DFT results

- Sc2Cu2In [No. 127], (101) face, 12.3 Å thick: HISS (remark: doubtful: it includes the strain energy of another functional's geometry) surface energy 1.49 J/m²